Simulation summary

Compound  System  Method  Shortest centre–ligand P–N bond distance [Å]  Longest P–N distance from the central atom to a ligand [Å]  d(P–O) [Å]  θ_N-P-N [°]  Narrowest N–P–O angle [°]  θ$_{max}$(N–P–O) [°]
gaseous P(NEt2)2(OH)⁺  doublet, cation of: bis(diethylamino)(hydroxy)phosphine  ωB97X-D3(BJ)  1.614  1.637  1.601  111  101  113